{"formula": "amorphous In-Ga-O with In:Ga = 1:5", "case": "O atom (bonded to 3 Ga at 1.90 to 1.97 Å), defect-free, melt-quenched sample 1", "xc": "LAK on r2SCAN geometries", "remark": "such values missed their lab check; a learned potential made the glass", "quadrupole coupling C_Q of ¹⁷O [MHz]": 5.73}
{"formula": "short-circuited capacitor of tetragonal P4mm PbTiO3(001) with Ir-terminated IrAl(001) electrodes", "case": "16 cation planes thick, ending in TiO2 below and PbO above, CsCl-type IrAl strained to fit the film, abrupt single-domain model, polarized away from the top interface", "xc": "PBEsol on r2SCAN+rVV10 geometries", "remark": "not checked against measurements; the electrode is strained by up to 8.3%; carriers spilled into the film in r2SCAN+rVV10, so barriers and fields reflect a pinned band edge, not the interface", "out-of-plane electric field in the film (negative if it opposes the polarization) [MV/cm]": -2.6}
{"formula": "a single Cu adatom at a B step (with a triangular microfacet) of Pt(111)", "xc": "r2SCAN+rVV10", "remark": "the slab's magnetism may be an artefact", "energy at the step's foot relative to the terrace [eV]": -0.674}
{"formula": "Pca2_1 Hf0.5Zr0.5O2:(La,Sc) with 3.12% La and 3.12% Sc on the cation sublattice and 1.56% charge-compensating V_O on the O sublattice", "case": "σ = 0, Hf15Zr15LaScO63 SQS (one configuration), homogeneous P reversal through Pbcm, O anions traversing the metal planes", "xc": "GGA-PBEsol", "remark": "the same calculation in r2SCAN+rVV10 missed its lab check; real films switch at far lower fields", "intrinsic coercive field from the path's steepest slope (forward) [MV/cm]": 16.5, "intrinsic coercive field from the path's steepest slope (backward) [MV/cm]": 16.9}
{"formula": "amorphous Al2O3 with 7.2 OH/nm²", "case": "dicarbonyl(methylcyclopentadienyl)(nitrosyl)molybdenum adsorbed, 1.11 nm² surface unit cell, gas-phase pressure of 10 Pa", "xc": "transition-state theory on ωB97M-V//r2SCAN+rVV10", "remark": "not checked against measurements; one patch of a glass that a learned potential made; the slab has a lower form", "log10 of the equilibrium fractional coverage by the intact molecule, ignoring reactions (250 °C)": -3.2}
{"formula": "O on C's site in a stack of monoclinic HfO2(001) between TaC(001) electrodes", "case": "1.1 Å from the electrode's outer plane at interface 1, at a site bonded to 1 Hf + 5 Ta, 7.5×10¹³ per cm²", "xc": "LAK", "remark": "one site in one model; the defect moves or rebonds away from this site; includes another atom's leaving its site; includes a wider rearrangement of the stack; not checked against measurements", "formation energy at the electrode's Fermi level (against O2 molecules and graphite) [eV]": -3.91}
{"formula": "the gas-phase dissociative ionization e⁻ + GaF3(OMe2) → GaF3 + Me2O⁺ + 2 e⁻", "xc": "PBE0-D3(BJ)//ωB97X-D3(BJ)", "remark": "not checked against measurements", "thermochemical threshold energy at 0 K [eV]": 10.82}
{"formula": "amorphous WO3 surface bearing 4.1 OH groups per square nanometer, a model of the native oxide on W metal", "case": "reaction MoCp2H2 → MoH(C5H5)2* + H* (MoCp2H2 = bis(cyclopentadienyl)dihydridomolybdenum), surface cell area 1.46 nm²", "xc": "optB88-vdW//r2SCAN+rVV10", "remark": "r2SCAN+rVV10 missed its lab check on barriers; a higher saddle may lie on the way; an unconfirmed saddle; one patch of a glass that a learned potential made", "activation barrier (from the adsorbed state) [eV]": 1.33, "transition-state energy (relative to the separated reactants) [eV]": -0.15}
{"formula": "surface reaction Al(CH3)3Cl_ads → Al(CH3)2Cl_ads + CH3_ads over Ru(0001)", "xc": "rev-vdW-DF2", "remark": "this method puts whole depositions too far uphill; a bond is so stretched that an adsorbate may be little more than its pieces", "reaction energy (each species adsorbed separately) [eV]": 0.12}
{"formula": "gas-phase dissociative ionization e⁻ + InH2Ph → InH2 + Ph⁺ + 2 e⁻", "xc": "CCSD(T)//ωB97X-D3(BJ)", "remark": "not checked against measurements", "thermochemical threshold energy at 0 K [eV]": 11.49}
{"formula": "second intermediate in the aqueous cleavage of the Si-O bond of SiF3-OAs(OH)2 (a cluster model of arsenic-doped oxide) by HF with H3O⁺", "case": "3 further explicit waters, etchant at 1 mol/L, its parts already together, associative path; at this point: adduct", "xc": "ωB97M-V/SMD//B3LYP-D4", "Si-O Wiberg bond order (bond to the leaving group)": 0.59, "intrinsic atomic orbital charge on the central Si [e]": 2.06, "intrinsic atomic orbital charge on the leaving O [e]": -0.79}
{"formula": "an extra Co atom in amorphous HfSiO4", "case": "charge 0, mean over cells' lowest sites", "xc": "r²SCAN", "remark": "not checked against measurements; a learned potential made the glass; the glass settled further in some cells", "solution energy (against bulk Co) [eV]": 2.39, "solution energy (against a free Co atom) [eV]": -2.24}